First-principles data

optB88-vdW//rev-vdW-DF2 gives NH2 on Ru(10-15) in the presence of preadsorbed Cp (1.8 × 10¹⁴ cm⁻²) (cell cross-section 1.69 nm^2) (remark: the same calculation in rev-vdW-DF2 missed its lab check on clean surfaces; the clean surface's cell may differ in width) a change in adsorption energy relative to the clean surface (positive = weaker binding) of 0.17 eV.